First-principles data

When a slab cut parallel to the (001) plane of MgO (approximately 10 Å thick, with Ge on the outermost Mg sites) is calculated with HSE, the electron affinity is 2.89 eV. We ran HSE06@PBE on a (11-20)-oriented alpha-LiGaO₂ surface (8.7 Å slab) and found that its electron affinity is 2.80 eV. When a (11-20)-oriented MgCdSe₂ surface in R-3m (7.9 Å slab) is calculated with GGA-PBE, the electron affinity is 4.43 eV. When the (0001) surface of RbMo3Te3 in P63/m (4.6 Å film) is calculated with GGA-PBEsol, the electron affinity is 4.34 eV. When a (11-20)-oriented BaS surface in P6₃/mmc (8.7 Å slab) is calculated with r²SCAN, the electron affinity is 1.73 eV. Measurements on BaS (cubic, Fm-3m) find an electron affinity of 0.84 eV (800 K). We ran GGA-PBE on the (100) surface of Sr2HfZrO6 in I4/m (11.6 Å film) and found that its electron affinity is 2.07 eV. We ran GGA-PBE on a (1 1 0)-oriented sphalerite-type CdSe surface (12.9 Å slab) and found that its electron affinity is 4.61 eV. In the lab, CdSe (wurtzite, P63mc) shows an electron affinity of 4.95 eV (300 K). We ran GGA-PBE on the (010) surface of Pb2TiSnO6 in Amm2 (16.0 Å film) and found that its electron affinity is 3.23 eV. We ran HSE03 on a (1 1 1)-oriented antifluorite Na₂S surface in Fm-3m (7.5 Å slab) and found that its electron affinity is 1.47 eV. When the (100) surface of Cs3BrI2 in Cmmm (9.4 Å film) is calculated with GGA-PBEsol, the electron affinity is 1.49 eV. We ran optB86b-vdW on the (11-20) surface of hexagonal La2O2S in P-3m1 (10.2 Å film) and found that its electron affinity is 2.07 eV. We ran HSE06@PBE on a nanosheet of In₄Te₂SeS in Pm (1L) and found that its electron affinity is 3.96 eV. We ran HSE06@PBE on a (11-20)-oriented Cd₂SSe surface in P3m1 (4.2 Å slab) and found that its electron affinity is 3.50 eV. When a (1 1 1)-oriented antifluorite Li₂Se surface in Fm-3m (17.2 Å slab) is calculated with r²SCAN, the electron affinity is 1.08 eV. When a nanosheet of MoSe₂ is calculated with GGA-PBE, the electron affinity is 3.89 eV. When a (1 1 0)-oriented chalcopyrite CuGaS₂ surface in I-42d (11.3 Å slab) is calculated with GGA-PBE, the electron affinity is 3.94 eV. When a (0 1 0)-oriented Si₃Ge surface in Imm2 (hydrogen-terminated film, 12.9 Å thick) is calculated with GGA-PBE, the electron affinity is 3.90 eV. When a (1 0 0)-oriented tetragonal KHF₂ surface (14.0 Å slab) is calculated with PBE0@PBE, the electron affinity is 0.68 eV. When the (010) surface of Si2N2O in Cmc21 (5.5 Å film) is calculated with PW91, the electron affinity is 3.71 eV. When a (0 1 0)-oriented Ta₂O₅ surface in Cmmm (13.0 Å slab) is calculated with GGA-PBEsol, the electron affinity is 4.78 eV. Experimentally, Ta2O5 (phase not stated) has an electron affinity of 3.3 eV. When a (11-20)-oriented InGaAlP₃ surface in P3m1 (4.0 Å slab) is calculated with GGA-PBEsol, the electron affinity is 3.79 eV. We ran PBE+D3(BJ) on a sheet of Sb4Se3S3 in Pmn21 (1 layer) (remark: doubtful) and found that its electron affinity is 4.32 eV. We ran PBEsol+U on a (1 1 0)-oriented rutile TiO₂ surface in P4₂/mnm (9.7 Å slab) and found that its electron affinity is 5.61 eV. In experiments on TiO2 (rutile, P42/mnm), the electron affinity is 4 eV (single crystal, vacuum-reduced n-type, derived using Au work function 4.9 eV, Au Schottky barrier height). We ran r²SCAN+D3(BJ) on the (001) surface of CuZn2As2O8 in P-1 (6.3 Å film) and found that its electron affinity is 6.16 eV.